Computed values

Formula	Symmetry	Case	Functional	Remark	Result	lab value
W2Mo2S7Te	#156	-	HSEsol	-	theoretical widest gap near the Fermi level 0.413 eV; theoretical gap between filled and empty levels 0.413 eV	-
wurtzite LiF	P63mc	S substituting for F, 1 in 18	r²SCAN	-	theoretical widest gap near the Fermi level 5.368 eV; theoretical gap between filled and empty levels 0.000 eV	undoped LiF (Fm-3m): band gap = 13.6 eV (direct)
Hf2ZrSi3N8	P1	-	GGA-PBE	-	theoretical widest gap near the Fermi level 2.691 eV; theoretical gap between filled and empty levels 2.691 eV	-
Zr2GeSiO8	#82	Ge_Zr^{0} defect (site 2 of 2), 24-atom simulation cell	HSE	doubtful	theoretical widest gap near the Fermi level 2.918 eV	-